Calculated properties

## Na2CaLuF8 in I-4m2
DFT-r2SCAN results
electron occupation of the 5d subshell per lutetium atom: 1.0
occupied Lu 5d band center relative to the Fermi level: -2.35 eV
electron occupation of the 4f subshell per lutetium atom: 13.8
occupied Lu 4f band center relative to the Fermi level: -1.43 eV
electron occupation of the 2p subshell per fluorine atom: 5.6
occupied F 2p band center relative to the Fermi level: -1.40 eV

## Au2PRb4Sb in Amm2
r2SCAN+rVV10 results
electron occupation of the 4p subshell per rubidium atom: 6.0
occupied Rb 4p band center relative to the valence band maximum: -12.29 eV
electron occupation of the 5d subshell per gold atom: 9.7
occupied Au 5d band center relative to the valence band maximum: -3.92 eV
electron occupation of the 5s subshell per antimony atom: 1.7
occupied Sb 5s band center relative to the valence band maximum: -8.54 eV

## Ge3La2Pd3 in Pmmn
DFT-r2SCAN results
electron occupation of the 4s subshell per germanium atom: 1.4
occupied Ge 4s band center relative to the Fermi level: -8.82 eV
electron occupation of the 4p subshell per germanium atom: 2.9
occupied Ge 4p band center relative to the Fermi level: -2.84 eV

## Ge4Y2Zn3 in Cmce
DFT-r2SCAN results
electron occupation of the 4p subshell per germanium atom: 3.3
occupied Ge 4p band center relative to the Fermi level: -3.00 eV

## As3Ir4La2Ni in P-4m2
DFT-r2SCAN results
electron occupation of the 5d subshell per lanthanum atom: 2.3
occupied La 5d band center relative to the Fermi level: -3.07 eV
electron occupation of the 4f subshell per lanthanum atom: 0.2
occupied La 4f band center relative to the Fermi level: -2.14 eV
electron occupation of the 3d subshell per nickel atom: 8.8
occupied Ni 3d band center relative to the Fermi level: -1.95 eV

## Mg14MnSn in Amm2
DFT-r2SCAN results
electron occupation of the 3d subshell per manganese atom: 5.6
occupied Mn 3d band center relative to the Fermi level: -3.51 eV
electron occupation of the 5s subshell per tin atom: 1.8
occupied Sn 5s band center relative to the Fermi level: -7.59 eV
electron occupation of the 5p subshell per tin atom: 4.1
occupied Sn 5p band center relative to the Fermi level: -3.06 eV

## CuRbS4Sm2 in Cmcm
DFT-r2SCAN results
electron occupation of the 4p subshell per rubidium atom: 6.0
occupied Rb 4p band center relative to the valence band maximum: -10.63 eV
electron occupation of the 5d subshell per samarium atom: 1.9
electron occupation of the 3d subshell per copper atom: 9.7
occupied Cu 3d band center relative to the valence band maximum: -1.70 eV
electron occupation of the 3p subshell per sulfur atom: 4.9

## C10H13NO in P1
r2SCAN+rVV10 results
electron occupation of the 2p subshell per nitrogen atom: 4.1
occupied N 2p band center relative to the valence band maximum: -5.16 eV

## B2NbRu5Sc2 in P4/mbm
DFT-r2SCAN results
electron occupation of the 2p subshell per boron atom: 2.4
occupied B 2p band center relative to the Fermi level: -3.93 eV

## InNSnY4 in Cmcm
DFT-r2SCAN results
electron occupation of the 5s subshell per tin atom: 1.4
occupied Sn 5s band center relative to the Fermi level: -7.66 eV
electron occupation of the 5p subshell per tin atom: 3.3
occupied Sn 5p band center relative to the Fermi level: -2.14 eV
electron occupation of the 2p subshell per nitrogen atom: 4.1
occupied N 2p band center relative to the Fermi level: -3.94 eV

## PdPt4V5 in P4/mmm
DFT-r2SCAN results
electron occupation of the 3d subshell per vanadium atom: 3.9
occupied V 3d band center relative to the Fermi level: -1.84 eV
electron occupation of the 4d subshell per palladium atom: 9.2
occupied Pd 4d band center relative to the Fermi level: -3.86 eV
electron occupation of the 5d subshell per platinum atom: 8.8
occupied Pt 5d band center relative to the Fermi level: -4.40 eV

## Pd2AgB in R3m
DFT-r2SCAN results
electron occupation of the 4d subshell per palladium atom: 9.2
occupied Pd 4d band center relative to the Fermi level: -3.79 eV
electron occupation of the 4d subshell per silver atom: 9.9
occupied Ag 4d band center relative to the Fermi level: -4.28 eV
electron occupation of the 2p subshell per boron atom: 2.3
occupied B 2p band center relative to the Fermi level: -5.06 eV